Formula, Space group, Functional, Remark, Result
NiHfBr6, P-31c, HSE06+D3, without scattering by spins, "κ_lat (a axis, 300 K, HSE06 BTE) 1.90 W/m·K; κL along b at 300 K (BTE, HSE06) 1.90 W/m·K; phonon thermal conductivity along c at 300 K from Boltzmann transport calculations with the HSE06 hybrid functional 0.64 W/m·K; HSE06 BTE lattice thermal conductivity κL in the best-conducting direction at 300 K 1.90 W/m·K; HSE06-BTE average κ_lat at 300 K with no isotope scattering 1.48 W/m·K"
MgGeO3 ilmenite, -, HSE06, -, "κ_lat (a axis, 300 K, HSE06 BTE) 17.62 W/m·K; κL along b at 300 K (BTE, HSE06) 17.62 W/m·K; phonon thermal conductivity along c at 300 K from Boltzmann transport calculations with the HSE06 hybrid functional 13.70 W/m·K; thermal-conductivity-weighted median phonon mean free path at 300 K from HSE06 BTE calculations 62.3 nm; HSE06-BTE average κ_lat at 300 K with no isotope scattering 16.74 W/m·K; HSE06-BTE ratio of four-phonon to total scattering for heat-conducting modes at T = 300 K 2.8 %"
AlGeO3, P-31m, HSE06, -, "κ_lat (a axis, 300 K, HSE06 BTE) 50.64 W/m·K; κL along b at 300 K (BTE, HSE06) 50.64 W/m·K; phonon thermal conductivity along c at 300 K from Boltzmann transport calculations with the HSE06 hybrid functional 33.86 W/m·K; thermal-conductivity-weighted median phonon mean free path at 300 K from HSE06 BTE calculations 218.1 nm; HSE06-BTE average κ_lat at 300 K with no isotope scattering 46.74 W/m·K; HSE06-BTE ratio of four-phonon to total scattering for heat-conducting modes at T = 300 K 2.0 %"
Sr2GaTaO6, I4/m, HSE06, -, "κ_lat (a axis, 300 K, HSE06 BTE) 3.75 W/m·K; κL along b at 300 K (BTE, HSE06) 3.75 W/m·K; phonon thermal conductivity along c at 300 K from Boltzmann transport calculations with the HSE06 hybrid functional 4.66 W/m·K; thermal-conductivity-weighted median phonon mean free path at 300 K from HSE06 BTE calculations 2.9 nm; HSE06-BTE average κ_lat at 300 K with no isotope scattering 4.06 W/m·K; HSE06-BTE ratio of four-phonon to total scattering for heat-conducting modes at T = 300 K 15.0 %"